At$_{2}$Br in C2, ultrathin sheet, 2-layer stack
functional: rVV10
energy of cleavage: 0.3 J/m^2

Sr$_{2}$AgPdNi$_{2}$Au$_{6}$ in C2
functional: r²SCAN
density ρ: 11.96 g cm⁻³
mean nearest-neighbor separation: 2.766 Å
lattice constant a: 5.347 Å
b lattice parameter: 9.752 Å
lattice constant c: 8.990 Å
lattice parameter β (conventional cell): 90.02 °